Computed values

formula; space group; case; functional; remark; result
GaN; -; C_N-v_Ga associate; r2SCAN; "C_N–v_Ga(+2) can rearrange into a lower defect; C_N–v_Ga can rearrange into a lower defect"; binding energy of the complex (isolated defects minus complex) for C_N^+1 + v_Ga^+1 -> (C_N–v_Ga)^+2 4.26 eV
LaAlO3; Cmcm; H_i; r2SCAN with HSE06 band edges; -; "(+1/-1) level relative to the valence band maximum 3.96 eV; (+1/-1) level's depth below the conduction band minimum 2.12 eV"